r²SCAN+rVV10 gives Cu$_{2}$PtNiAl$_{4}$ (Imma) a density of states N(E) averaged over approximately E$_{F}$ ± 0.4 eV of 0.234 states/eV per atom and a ΔE relative to the P4/mmm configuration of -5.855 meV/atom. DFT-HSE06 predicts that cesium hexafluoroosmate(V) (R$\bar{3}$m) has a maximum site-projected spin moment of 2.358 Bohr magnetons. PBEsol+SOC gives Ti$_{5}$Ga (Cmmm) a density of states N(E) averaged over approximately E$_{F}$ ± 0.2 eV of 1.251 states/eV per atom. DFT-HSE06 predicts that ordered Cd$_{0.8}$Zn$_{0.2}$S$_{0.2}$Te$_{0.8}$ (Cm) has a calculated E$_{g}$ (direct) of 1.494 eV. PET-OMat-S (machine-learned potential) predicts that Ni4In (Imma) has a volume of 12.7 Å³ per atom. BLYP+SOC predicts that RuCu$_{2}$ (P$\bar{3}$m1) (at the lattice parameters of NiCu$_{2}$) has a density of states N(E) averaged over approximately E$_{F}$ ± 0.2 eV of 0.734 states/eV per atom. TM predicts that TiIrGe (P$\bar{6}$2m) has a density of states N(E) averaged over approximately E$_{F}$ ± 0.2 eV of 0.684 states/eV per atom and an E − E(Pnma) of 15.89 meV/atom. DFT-HSE06 gives epsilon-Ag$_{3}$Sn (Pmmn) (under biaxial strain of +2% in the (100) plane, other dimensions fixed) a density of states N(E) averaged over approximately E$_{F}$ ± 0.2 eV of 0.245 states/eV per atom, an energy difference ΔE with respect to the unstrained lattice of 8.040 meV/atom and a half-trace of the in-plane stress tensor (compression negative) of 3.132 GPa. SevenNet-0 (machine-learned potential) predicts that Zr6C2N (P-31m) (remark: doubtful: the cell is unstable against strain in DFT) has an elastic stiffness constant C$_{44}$ of 37.25 GPa and a ν (Hill average) of 0.342. PET-OMat-S (machine-learned potential) gives HfTi2Fe3Ir3Ga3 (Imm2) a bulk modulus B of 199 GPa. MS0 gives Co$_{2}$VGeSi$_{2}$ (P4/mmm) (remark: doubtful) a density of states N(E) averaged over approximately E$_{F}$ ± 0.2 eV of 0.447 states/eV per atom, a spin polarization around the Fermi energy of -27.12 % and a maximum site-projected spin moment of 0.653 Bohr magnetons. WC gives Y$_{2}$Pt$_{6}$B (Fm$\bar{3}$m) a density of states N(E) averaged over approximately E$_{F}$ ± 0.2 eV of 0.638 states/eV per atom. DFT (LDA) predicts that SrFe$_{2}$Se$_{6}$ (P$\bar{3}$1m) (pressurized to 0.5 GPa) (remark: doubtful: the cell's symmetry or starting geometry may have kept it from a lower structure) has a density of states N(E) averaged over approximately E$_{F}$ ± 0.2 eV of 0.789 states/eV per atom, a spin polarization around the Fermi energy of -2.81 % and a maximum site-projected spin moment of 0.478 Bohr magnetons. DFT (LDA) predicts that Mn3HgS4 (Pmm2) (remark: not the ground state) has a net magnetization of 1.86 μB per atom. PBEsol+SOC gives Mn2Cu2N (P4/mmm) a net magnetization of 1.20 μB per atom. SCAN predicts that carbon ditelluride (Pa$\bar{3}$) (pressurized to 2 GPa) (remark: doubtful: it includes the strain energy of another functional's geometry) has an enthalpy difference with respect to the P42/mnm structure of -21.76 meV/atom.